Simulation summary

r2SCAN+U predicts that CuCrO₄ (copper chromate) (Cmcm) has a largest atomic moment of 0.68 μB, a magnetisation of 0.00 T and a lead of parallel spins over the best other order of -6 meV per magnetic atom.

r2SCAN predicts that MnAl6 (Cmcm) has a largest atomic moment of 1.63 μB, a magnetisation of 0.00 T and a size of the spin polarisation at Fermi level of 0.00 %.

r2SCAN predicts that LaCr₃Sn intermetallic (P2₁/m) has a largest atomic moment of 2.95 μB, a magnetisation of 0.01 T and a size of the spin polarisation at Fermi level of 7 %.

r2SCAN gives GeMoO4 (P-1) a largest atomic moment of 0.32 μB, a magnetisation of 0.00 T and a lead of parallel spins over the best other order of -5 meV per magnetic atom.

r2SCAN predicts that Y5B (P21/c) (remark: the magnetic order is undecided) has a largest atomic moment of 0.42 μB, a magnetisation of 0.05 T, a size of the spin polarisation at Fermi level of 2 % and a lead of parallel spins over the best other order of 0.0 meV per magnetic atom.

r2SCAN+U gives Fe2 Ge8 Mg11 Mn8 O40 V1 (R3̄m) (remark: the magnetic order is undecided) a largest atomic moment of 4.19 μB, a magnetisation of 0.17 T and a lead of parallel spins over the best other order of -143 meV per magnetic atom.

r2SCAN predicts that As2 Ba5 C1 (P2₁) has a largest atomic moment of 0.06 μB and a magnetisation of 0.00 T.

r2SCAN gives ZrTi3Mn4Fe4 (P-4m2) a largest atomic moment of 2.39 μB, a magnetisation of 0.88 T and a size of the spin polarisation at Fermi level of 57 %.